DFT results

## SiH2(NEt2)2 adsorbed on bare NiSi(010), in the setting Pnma, whose b is the shortest axis, molecular adsorbate, areal density 0.44 nm⁻²
rev-vdW-DF2 results
remark: the thin slab distorts; the surface is metastable, as it has a lower form
shortest bond length between an Si atom of the adsorbate and an Ni atom of the surface: 2.25 Å

## SiH2Cl2 adsorbed on Ni-terminated δ-Ni2Si(100) (axes b < a < c) precovered with 2.9 CH2CHCH2 per nm², surface cell area 1.05 nm²
rev-vdW-DF2 results
remark: the layer rearranges into a higher form than its reference, and a lower one may exist
closest Si(ads)–Ni(surf) contact: 2.21 Å
closest H(ads)–Ni(surf) contact: 1.56 Å
longest Cl-Si bond length in the adsorbate: 2.11 Å
longest Si-H bond length in the adsorbate: 1.77 Å

## SiH2Cl2/NiAl(110) adsorption system with a bare substrate, molecular adsorbate, areal density 1.08 nm⁻²
rev-vdW-DF2 results
remark: partly dissociated, with a bond stretched by over 18%
shortest bond length between an Si atom of the adsorbate and an Ni atom of the surface: 2.27 Å